a collision-limit estimate on r²SCAN-D4//PBE0-D3(BJ) gives the gas-phase reaction In(nPr)Cl2 → InCl2 + nPr (remark: not checked against measurements) a log10 of an upper bound on the high-pressure rate constant in s⁻¹ (200 °C) of -5.2, a log10 of an upper bound on the high-pressure rate constant in s⁻¹ (300 °C) of -0.9 and a log10 of an upper bound on the high-pressure rate constant in s⁻¹ (400 °C) of 2.2.
a collision-limit estimate on PBE0-D3(BJ) predicts that the gas-phase reaction Ru(iPr-amd)2 → Ru(iPr-amd) + iPr-amd (iPr-amd: N,N'-diisopropylacetamidinato) (remark: not checked against measurements; a ground state's spin is unsure) has a log10 of an upper bound on the high-pressure rate constant in s⁻¹ (200 °C) of -24.3, a log10 of an upper bound on the high-pressure rate constant in s⁻¹ (300 °C) of -16.2 and a log10 of an upper bound on the high-pressure rate constant in s⁻¹ (400 °C) of -10.5.
a collision-limit estimate on ωB97M-V//PBE0-D3(BJ) predicts that the gas-phase reaction Zn(dmp)2 → Zn(dmp) + dmp (dmp: 3-dimethylaminopropyl) (remark: not checked against measurements) has a log10 of an upper bound on the high-pressure rate constant in s⁻¹ (200 °C) of -14.3, a log10 of an upper bound on the high-pressure rate constant in s⁻¹ (300 °C) of -7.9 and a log10 of an upper bound on the high-pressure rate constant in s⁻¹ (400 °C) of -3.5.
a collision-limit estimate on r²SCAN-D4//PBE0-D3(BJ) gives the gas-phase reaction Ni(thd)2 → Ni(thd) + thd (thd: 2,2,6,6-tetramethyl-3,5-heptanedionato) (remark: not checked against measurements; a ground state's spin is unsure) a log10 of an upper bound on the high-pressure rate constant in s⁻¹ (200 °C) of -22.9, a log10 of an upper bound on the high-pressure rate constant in s⁻¹ (300 °C) of -14.9 and a log10 of an upper bound on the high-pressure rate constant in s⁻¹ (400 °C) of -9.2.
a collision-limit estimate on r²SCAN-D4//PBE0-D3(BJ) predicts that the gas-phase reaction Zr(SiMe3)(NMe2)3 → Zr(NMe2)3 + SiMe3 (remark: not checked against measurements) has a log10 of an upper bound on the high-pressure rate constant in s⁻¹ (200 °C) of -7.0, a log10 of an upper bound on the high-pressure rate constant in s⁻¹ (300 °C) of -2.3 and a log10 of an upper bound on the high-pressure rate constant in s⁻¹ (400 °C) of 0.9.
a collision-limit estimate on CCSD(T)//PBE0-D3(BJ) gives the gas-phase reaction MoO2(NMe2)2 → MoO2(NMe2) + NMe2 (remark: not checked against measurements) a log10 of an upper bound on the high-pressure rate constant in s⁻¹ (200 °C) of -16.1, a log10 of an upper bound on the high-pressure rate constant in s⁻¹ (300 °C) of -9.8 and a log10 of an upper bound on the high-pressure rate constant in s⁻¹ (400 °C) of -5.3.
a collision-limit estimate on CCSD(T)//PBE0-D3(BJ) gives the gas-phase reaction [TaCl5]2 → 2 TaCl5 (remark: not checked against measurements) a log10 of an upper bound on the high-pressure rate constant in s⁻¹ (200 °C) of 11.5 and a log10 of an upper bound on the high-pressure rate constant in s⁻¹ (300 °C) of 12.8.
a collision-limit estimate on ωB97M-V//PBE0-D3(BJ) predicts that the gas-phase reaction [Cu(OEt)]2 → 2 Cu(OEt) (remark: not checked against measurements; unsure, as CCSD(T) disagrees) has a log10 of an upper bound on the high-pressure rate constant in s⁻¹ (200 °C) of -4.4, a log10 of an upper bound on the high-pressure rate constant in s⁻¹ (300 °C) of -0.2 and a log10 of an upper bound on the high-pressure rate constant in s⁻¹ (400 °C) of 2.7.